Simulation summary

crystal, case, method, remark, isotropic ¹⁴N hyperfine coupling a [MHz], axial ¹⁴N hyperfine coupling b (A∥ = a + 2b) [MHz]
cubic BN, "C–C complex (C_N–C_N), charge +1, spin 1/2, about C2v symmetry, nucleus: N with 4 B at 1.54 to 1.57 Å, 2.43 Å from the atom with the most spin, mean of 2 alike", r2SCAN on HSE06 geometries, in a test radical the isotropic part was over 25% off the all-electron value, 10.3, 4.01